Simulation summary

[DFT (PBEsol)] δ′-NbN in P63/mmc, -3% biaxial strain in the (10-10) plane: length of lattice vector c = 5.341 Å, crystal density = 8.860 g/cc, average nearest-neighbor distance = 2.154 Å, min. N–1NN distance = 2.154 Å, distance from N to its farthest first-shell neighbor = 2.179 Å, strain component in the direction normal to (10-10) = 2.138 %; vs measured: unstrained NbN (B1 (NaCl), Fm-3m): density = 8.43 g/cm³; unstrained NbN (δ', anti-NiAs type, P63/mmc): a = 2.968, c = 5.549 Å (298 K)
[WC] zinc-blende GeC in F-43m, -2.25% biaxial strain in the (110) plane: theoretical Eg (direct) = 4.020 eV
[PET-OMat-S (machine-learned potential)] Ni3Ag3Sn2 in Pm, +1.6% uniaxial strain along [100]: volume = 16.3 Å³ per atom
[DFT-LDA] AsClMn2 in No. 99, under biaxial strain of +1.2% in the (001) plane: theoretical VBM–CBM gap = 0.00 eV
[DFT (PBEsol)] C3Mo2N4Ti5 in No. 44, under biaxial strain of +3% in the (100) plane, other dimensions fixed: theoretical VBM–CBM gap = 0.00 eV
[DFT (PBE)] Pb6SSe2Te3 in No. 5, under biaxial strain of +1.6% in the (100) plane: volume = 33.0 Å³ per atom
[DFT (PBEsol)] Mg2CdZnSe4 in Pm: static dielectric constant = 9.0
[PBE+U] Ba2CrO5Sr in No. 140: total magnetic moment per atom = 0.00 μB per atom